DFT results

thermal ALD of Rh on Rh(111) using sequential pulses of CpRh(cod), O3 and H2, doses: 10 Pa for 2 s then 100 Pa for 10 s then 100 Pa for 10 s, with 5 s purges, cod: 1,5-cyclooctadiene by a mean-field microkinetic model on RPBE//rev-vdW-DF2 (worse than guessing on published processes) (remark: this model missed its lab check; the model has no sink for the precursor's carbon, so any that stays limits growth; no growth of Rh; that may be false, as this functional puts deposition too far uphill) → net growth per cycle of rhodium at a deposition temperature of 100 °C 0.00 atoms/nm², net growth per cycle of rhodium at a deposition temperature of 200 °C 0.00 atoms/nm², net growth per cycle of rhodium at a deposition temperature of 300 °C 0.00 atoms/nm², net growth per cycle of rhodium at a deposition temperature of 400 °C -0.14 atoms/nm²
thermal ALD of RhSi on Si-terminated MnP-type RhSi(011) (axes b < a < c) from Rh(Me-amd)(CO)2, then SiH3Cl, doses: 10 Pa for 2 s then 100 Pa for 10 s, with 5 s purges, Me-amd: N,N'-dimethylacetamidinate by a mean-field microkinetic model on r2SCAN+rVV10//rev-vdW-DF2 (worse than guessing on published processes) (remark: this model missed its lab check; growth from the precursor alone may be false; the precursor already loosens a ligand as it lands; the model has no sink for the precursor's carbon, so any that stays limits growth; some by-products' volatility is assumed; no growth of RhSi, with solid Si3N4 favoured; that may be false, as this functional puts deposition too far uphill) → net growth per cycle of rhodium at a deposition temperature of 100 °C 0.00 atoms/nm², net growth per cycle of silicon at a deposition temperature of 100 °C 0.00 atoms/nm²